crystal & space group & case & functional & remark & result & experimental value \\
\hline
tetragonal BSb & P4$_2$/mnm, No. 136 & under +3.6% shear between [110] and [001] & r2SCAN & - & hole eff. mass (directional harmonic avg.) 0.266 m_0; energy relative to the unstrained structure 5.830 meV atom⁻¹; shearing stress (τ) 2.706 GPa & - \\
K4OBr2 & I4/mmm & +3% uniaxial strain along [110], other dimensions held & vdW-DF-cx & doubtful & hole eff. mass (directional harmonic avg.) 1.596 m_0 & - \\
monoclinic C$_6$H$_4$ClNO & P2$_1$, No. 4 & at 0.5 GPa & r2SCAN+D3(BJ) & doubtful & hole eff. mass (directional harmonic avg.) 6.220 m_0 & - \\
triclinic C$_{34}$H$_{44}$ & P-1, No. 2 & - & HISS & doubtful & hole eff. mass (directional harmonic avg.) 7.132 m_0 & - \\
CsK2TlCl4 & P2/m & - & SCAN & - & hole eff. mass (directional harmonic avg.) 1.798 m_0; median energy of optical transitions 9.450 eV & - \\
orthorhombic SnCdO$_2$ & Pmm2, No. 25 & at 4 GPa & rVV10 & - & hole eff. mass (directional harmonic avg.) 0.262 m_0 & - \\
hexagonal WO3 & P6/mmm & - & PBEsol & doubtful & hole eff. mass (directional harmonic avg.) 1.866 m_0 & - \\
tetragonal SiH$_8$ & I-4m2, No. 119 & at 1 GPa & vdW-DF-C09 & - & hole eff. mass (directional harmonic avg.) 2.041 m_0 & - \\
rhombohedral ZnO & R3m, No. 160 & (10-10)-plane biaxial strain: -3% & r2SCAN & - & hole eff. mass (directional harmonic avg.) 0.558 m_0; energy relative to the unstrained structure 12.38 meV atom⁻¹; average in-plane stress (tensile positive) -5.478 GPa & unstrained ZnO (wurtzite, P63mc): hole mass = 0.59 m_e (single value) \\
In2PbMo2O8 & R-3m & - & revTPSS & - & hole eff. mass (directional harmonic avg.) 1.727 m_0 & - \\
tetragonal TiInCu$_2$LiSe$_4$ & P-42m, No. 111 & - & PBEsol & doubtful & hole eff. mass (directional harmonic avg.) 1.696 m_0 & - \\
hexagonal ScRbS$_2$ & P6$_3$/mmc, No. 194 & using the CsScS$_2$ cell parameters & PBEsol & - & hole eff. mass (directional harmonic avg.) 0.558 m_0 & - \\